Calculated properties

Ni_Si in zinc-blende silicon carbide (charge +2, no free-carrier scattering, 1e20 defects/cm³) was studied in HSE06 (partly with r2SCAN force constants) + T-matrix and Boltzmann transport (remark: the same calculation in r2SCAN missed its lab check on dopants that give free carriers; the defect's scattering is probably a little low; may not be converged in the phonon mesh; from a small supercell, whose images affect the defect strongly), where its relative decrease in lattice thermal conductivity κL at 300 K equals 53 % and its additional thermal resistivity at 300 K equals 2.1 m K/kW.